Calculated properties

compound; symmetry; method; volume per atom [Å3/atom]
PbB2GeO6; R-3, rhombohedral; optB88-vdW; 11
SiGe; P-6m2, hexagonal; PBEsol; 21